First-principles data

Compound; Symmetry; Case; Functional; Result; experimental value
V2Si; No. 140; -; r2SCAN meta-GGA; "crystal density 5.492 g/cm^3; average nearest-neighbor distance 2.450 Å; unit-cell parameter a 5.712 Å; c-axis lattice parameter 4.817 Å; V-site bond length averaged over the 15 nearest neighbours 2.819 Å"; V2Si (phase not stated): density 5.48 g/cm³ (288 to 298 K)
RaCaBr4; C2/m; -; r2SCAN meta-GGA; "crystal density 4.553 g/cm^3; average nearest-neighbor distance 3.125 Å; avg. distance from Ca to its 8 NNs 3.162 Å"; -
AgCd2InO4; I-42m; -; r2SCAN meta-GGA; "crystal density 6.518 g/cm^3; average nearest-neighbor distance 2.131 Å; unit-cell parameter a 5.169 Å; c-axis lattice parameter 9.755 Å; Cd-site bond length averaged over the 4 nearest neighbours 2.195 Å"; -
Ta3TiCN3; No. 6; -; DFT (PBEsol); "crystal density 12.70 g/cm^3; average nearest-neighbor distance 2.190 Å; unit-cell parameter a 5.089 Å; unit cell dimension b 2.940 Å; c-axis lattice parameter 5.637 Å; β (conventional cell) 90.12 degrees"; -
Zr3Se2SH3Cl3; No. 8; -; r²SCAN+D3(BJ); "crystal density 4.493 g/cm^3; average nearest-neighbor distance 2.341 Å; unit-cell parameter a 6.108 Å; unit cell dimension b 10.58 Å; c-axis lattice parameter 6.861 Å; β (conventional cell) 107.2 degrees"; -
PbHg2ZnTe4; No. 25; -; r2SCAN meta-GGA; "crystal density 6.785 g/cm^3; average nearest-neighbor distance 2.783 Å; unit-cell parameter a 4.574 Å; unit cell dimension b 9.909 Å; c-axis lattice parameter 6.395 Å; Pb-site bond length averaged over the 4 nearest neighbours 3.140 Å"; -
SrPbAs; Cmcm; -; DFT (PBEsol); "crystal density 7.271 g/cm^3; average nearest-neighbor distance 3.010 Å; unit-cell parameter a 4.728 Å; unit cell dimension b 18.13 Å; c-axis lattice parameter 3.941 Å; Pb-site bond length averaged over the 8 nearest neighbours 3.386 Å"; -
Si2GeC; No. 8; -; r2SCAN meta-GGA; "crystal density 4.294 g/cm^3; average nearest-neighbor distance 1.967 Å; unit-cell parameter a 5.424 Å; unit cell dimension b 4.564 Å; c-axis lattice parameter 4.749 Å; β (conventional cell) 112.1 degrees"; -
LuScN2; Cmmm; -; r2SCAN meta-GGA; "crystal density 8.333 g/cm^3; average nearest-neighbor distance 2.280 Å; unit-cell parameter a 4.627 Å; unit cell dimension b 13.84 Å; c-axis lattice parameter 4.628 Å; Lu-site bond length averaged over the 6 nearest neighbours 2.323 Å"; -
Ti4ZrV3Ge4; I-42m; -; DFT (PBEsol); "crystal density 6.497 g/cm^3; average nearest-neighbor distance 2.582 Å; unit-cell parameter a 5.109 Å; c-axis lattice parameter 14.22 Å; avg. distance from V to its 8 NNs 2.589 Å; avg. distance from Zr to its 8 NNs 2.626 Å"; -
ordered Mg0.25Cd0.25Hg0.5S; No. 8; -; r2SCAN meta-GGA; "crystal density 5.535 g/cm^3; average nearest-neighbor distance 2.506 Å; unit-cell parameter a 13.66 Å; unit cell dimension b 4.146 Å; c-axis lattice parameter 7.167 Å; β (conventional cell) 100.1 degrees"; -
Hg4SSeTe2; Amm2; -; r2SCAN meta-GGA; "crystal density 7.695 g/cm^3; average nearest-neighbor distance 2.677 Å; unit-cell parameter a 4.477 Å; unit cell dimension b 8.964 Å; c-axis lattice parameter 12.57 Å; Hg-site bond length averaged over the 4 nearest neighbours 2.739 Å"; -
rock-salt CaO; Fm-3m; +0.8% uniaxial strain along [110]; r2SCAN meta-GGA; "crystal density 3.364 g/cm^3; average nearest-neighbor distance 2.394 Å; minimum first-shell distance around Ca 2.394 Å; longest Ca–neighbour distance in the first coordination sphere 2.405 Å; average transverse strain -0.174 %"; unstrained CaO (lime, Fm-3m): density 3.345 g/cm³ (299 K, X-ray cell volume)
HgZnCd2Te4; Pmm2; -; HSE06 hybrid DFT; "crystal density 6.176 g/cm^3; average nearest-neighbor distance 2.755 Å; unit-cell parameter a 4.559 Å; unit cell dimension b 9.120 Å; c-axis lattice parameter 6.474 Å; avg. distance from Zn to its 4 NNs 2.689 Å"; -
Sc2NiPd; P4/mmm; -; r2SCAN meta-GGA; "crystal density 6.336 g/cm^3; average nearest-neighbor distance 2.764 Å; unit-cell parameter a 3.195 Å; c-axis lattice parameter 6.547 Å; Ni-site bond length averaged over the 8 nearest neighbours 2.737 Å"; -
ZnHfN2; No. 122; -; r2SCAN meta-GGA; "crystal density 8.407 g/cm^3; average nearest-neighbor distance 2.053 Å; unit-cell parameter a 4.700 Å; c-axis lattice parameter 9.724 Å; shortest Zn nearest-neighbor distance 2.071 Å"; -